columbite-type MgNb2O6
functional: r2SCAN meta-GGA
magnetization M: 0.00 μ_B/atom

MgNi6SnN2 in Fm-3m, no. 225
functional: r2SCAN meta-GGA
bulk modulus B_0: 196 GPa

wurtzite GaAs
functional: r2SCAN+rVV10
density: 5.34 g/cm^3
ΔE vs. competing phases: 12 meV atom⁻¹
atomisation energy per atom: 3.48 eV/atom
experiment: GaAs (F-43m): density = 5.32 g/cm³ (semi-insulating), cohesive energy = 146 kcal/mol

RhHfF7 in P21/c, (11-1) surface
functional: r2SCAN meta-GGA
surface energy per unit area: 0.79 J m-2

Pd6InBi11 in Cm, no. 8
functional: r2SCAN meta-GGA
density: 11.07 g/cm^3
ΔE vs. competing phases: 38 meV atom⁻¹
atomisation energy per atom: 3.10 eV/atom
electronic density of states at the Fermi level N(E_F): 0.39 per eV per atom

ScWMo2 in P4/nmm
functional: r2SCAN, quasi-harmonic to first order
thermal expansion coefficient along the c axis at 300 K calculated with r2SCAN: 6.6 ×10⁻⁶ K⁻¹

HfTiSiN4 in P4122, no. 91
functional: r2SCAN meta-GGA
average volume per atom: 10.7 Å^3/atom

Ni5Si3 in Pmmn, no. 59
functional: r2SCAN meta-GGA
average volume per atom: 10.8 Å^3/atom